First-principles data

At the transition-state theory on HSE06-D3(BJ)//r2SCAN+rVV10 with a CCSD(T) cluster correction level, the etch step (*Si)2(*SiF)Si• + HCl(g) → (*Si)2(*SiF)SiCl + H(g) (the dangling bond taking Cl from HCl) on Si(100)(2×1) with two F atoms per dimer (one on each Si) (1.18 nm² cell) (remark: this method missed its lab check on barriers; semilocal DFT tends to lower or remove radicals' barriers) shows a log10 of the forward rate per vacant site (s⁻¹) from the gas at a reactant partial pressure of 1 Torr and 25 °C of -9.9, a log10 of the forward rate per vacant site (s⁻¹) from the gas at a reactant partial pressure of 1 Torr and 250 °C of -3.9, a log10 of the forward rate per vacant site (s⁻¹) from the gas at a reactant partial pressure of 1 Torr and 600 °C of -0.5, a log₁₀ of the surface reaction rate constant k (s⁻¹) from the adsorbed state at 25 °C of -4.3 and a log₁₀ of the surface reaction rate constant k (s⁻¹) from the adsorbed state at 250 °C of 3.3.
At the transition-state theory on ωB97M-V//r2SCAN+rVV10 with a CCSD(T) cluster correction level, the etch step (*O)Si(CH3)3 + H2O(g) → *OH + Si(CH3)3(OH)(g) (H2O breaking the last Si-O back bond) on trimethylsilyl-passivated SiO2 (101) surface (α-cristobalite model) with 2.4 ≡Si-O-SiMe3 and 2.4 OH per nm² (1.63 nm² cell) (remark: r2SCAN+rVV10 missed its lab check on barriers; a higher saddle may lie on the way) shows a base-10 logarithm of the forward rate per unoccupied site in s⁻¹, from the gas at 1 Torr, 250 °C of -10.4, a base-10 logarithm of the forward rate per unoccupied site in s⁻¹, from the gas at 1 Torr, 600 °C of -5.6, a log10 k (k in s⁻¹) at 25 °C, starting from the adsorbed state of -19.8, a log10 k (k in s⁻¹) at 250 °C, starting from the adsorbed state of -6.1 and a log10 k (k in s⁻¹) at 600 °C, starting from the adsorbed state of 1.1.